Calculated properties

A Bi–H defect pair (Bi_Si–H_i) in diamond cubic Si (charge 0, atom: Bi with 4 Si at 2.64 to 2.90 Å, part of the defect) was studied in HSE06 ΔSCF on r2SCAN geometries (remark: such values missed their lab check, which had only other elements; one k-point can split like atoms by about 0.3 eV; the frozen core may make Bi's shifts too large), where its Bi 4f XPS chemical shift vs. Bi on the Si site (q = +1) equals -0.80 eV.